Calculated properties

| Compound | Space group | Case | Functional | Cell volume per atom [Å^3/atom] |
|---|---|---|---|---|
| Ba₂Ca₂SiGeSe₈ | Pm, monoclinic | - | HSE06 | 28.8 |
| Pd₇In | I4/mmm, tetragonal | - | AM05 | 15.0 |
| Zn₃Se₂Te | I4̄m2, tetragonal | - | SCAN | 24.2 |
| Mg2NiO3 | Immm | -1% uniaxial strain along [100] | PBEsol | 9.1 |
| SrCu₂Sn₂ | C2/m, monoclinic | - | HSE06 | 22.6 |
| YTi₂N₃ | I4/mmm, tetragonal | at 4.5 GPa | rMS-RPBEl | 11.2 |
| ordered SrSe₁.₅S₁.₅ | P1, triclinic | - | r2SCAN | 26.9 |
| Al₂BPAs₂ | P3m1, trigonal | - | SCAN+rVV10 | 19.0 |
| Mo₃RuCN | C2, monoclinic | - | PBEsol | 11.8 |
| InAl₃P₃Bi | P3m1, trigonal | at 3 GPa | GFN1-xTB (tight binding) | 24.7 |
| W₂TaAl | P4₂/mmc, tetragonal | - | PBEsol | 15.7 |
| Pb4CdSnSe6 | P-3m1 | - | r2SCAN | 27.9 |
| Gd2Cu2GeSn | P-6m2 | - | PBEsol | 20.3 |
| LuTlS₂ | R3̄m, rhombohedral | - | PBEsol | 24.0 |
| ordered Zr₀.₅Ti₀.₅S₂ | P1̄, triclinic | - | SCAN+rVV10 | 18.9 |
| WMoCuPt | Pmmm, orthorhombic | - | r2SCAN | 14.5 |